Simulation summary

Ta2Sb2S7 (Imm2), Br-on-S substitution (Br_S), 4d site at (0, 0.39, 0.58), at the chemical potential limit giving the lowest defect formation energy
functional: r2SCAN+rVV10 with HSE06 band edges
remark: further charges may be stable
energy of defect formation with the Fermi level at the gap centre: 1.28 eV

NaPrTe2 (Fd-3m), Na vacancy (V_Na), in the growth limit that most favours this defect
functional: r2SCAN+rVV10 with HSE06 band edges
remark: further charges may be stable
energy of defect formation with the Fermi level at the gap centre: 0.78 eV

monoclinic GaTe (C2/m), I on Te's site, site 4i at 0.04 0 0.33, in the growth that favours it most
functional: r2SCAN+rVV10 with HSE06 band edges
energy of defect formation with the Fermi level at the gap centre: 1.10 eV

pseudowollastonite-type barium germanate (C2/c), As-on-Ge substitution (As_Ge), 8f site at (0.12, 0.46, 0.25), most favorable growth conditions for the defect
functional: r2SCAN with HSE06 band edges
energy of defect formation with the Fermi level at the gap centre: 0.30 eV

WO(P2O7) (C2/m), N-on-O substitution (N_O), 4i, frac. coords. 0.37 0 0.19, growth conditions minimizing the defect's E_form
functional: r2SCAN+rVV10 with HSE06 band edges
energy of defect formation with the Fermi level at the gap centre: 2.63 eV

Ag2Ga2SeS3 (C2), Ag on Ga's site, in the growth that favours it most
functional: r2SCAN with HSE06 band edges
remark: further charges may be stable
energy of defect formation with the Fermi level at the gap centre: 1.18 eV

chernovite-(Y) (yttrium arsenate), O vacancy (V_O), in the growth limit that most favours this defect
functional: r2SCAN with HSE06 band edges
remark: further charges may be stable
energy of defect formation with the Fermi level at the gap centre: 0.56 eV

kesterite-type copper zinc germanium sulfide, Zn-on-Ge antisite defect (Zn_Ge), in the growth limit that most favours this defect
functional: r2SCAN with HSE06 band edges
energy of defect formation with the Fermi level at the gap centre: 1.11 eV

ZnInGaO4 (indium gallium zinc oxide) (R3m), Si-on-In substitution (Si_In), in the growth limit that most favours this defect
functional: r2SCAN with HSE06 band edges
remark: further charges may be stable
energy of defect formation with the Fermi level at the gap centre: 0.55 eV

Ge7Si25 (P1), As-on-Ge substitution (As_Ge), 1a site at x = 1.0, y = 0.99, z = 0.25, growth conditions giving the lowest defect formation energy
functional: r2SCAN with HSE06 band edges
energy of defect formation with the Fermi level at the gap centre: 0.40 eV

NaPO3 (sodium metaphosphate) (P-1), Li interstitial (Li_i), in the growth limit that most favours this defect
functional: r2SCAN with HSE06 band edges
remark: further charges may be stable
energy of defect formation with the Fermi level at the gap centre: 0.66 eV

KNaLaNbO5 (P4/nmm), La vacancy (V_La), in the growth limit that most favours this defect
functional: r2SCAN with HSE06 band edges
energy of defect formation with the Fermi level at the gap centre: 2.86 eV

GaAl2N3 (Cc), Fe on Ga's site, in the growth that favours it most
functional: r2SCAN with HSE06 band edges
energy of defect formation with the Fermi level at the gap centre: 1.42 eV

Cd3Te2Se (Cc), interstitial Se, in the growth that favours it most
functional: r2SCAN+rVV10 with HSE06 band edges
energy of defect formation with the Fermi level at the gap centre: 1.82 eV

Ca3AlP3 (Pnma), Ca vacancy (V_Ca), Wyckoff 4c, x = 0.35, y = 0.25, z = 0.0, in the chemical potential limit that most favors the defect
functional: r2SCAN with HSE06 band edges
energy of defect formation with the Fermi level at the gap centre: 2.03 eV

BiCuOSe (bismuth copper oxyselenide) (P4/nmm), O vacancy (V_O), in the growth limit that most favours this defect
functional: r2SCAN with HSE06 band edges
remark: further charges may be stable
energy of defect formation with the Fermi level at the gap centre: 1.44 eV